Calculated properties

formula; system; method; remark; reaction energy at infinite separation of the adsorbed species [eV]
the reaction CF3CHO* → CF3CO* + H* on Ir(111) precovered with 2.9 I per nm²; 1.03 nm² cell; rev-vdW-DF2; not checked against measurements; -0.51